Ag(100)|MgO|MgO|NiO at −2% strain was studied in r2SCAN, where its electronic work function φ equals 3.70 eV, its ΔE$_{ord}$ equals 120 meV and its work of separation per unit area equals 0.570 J/m².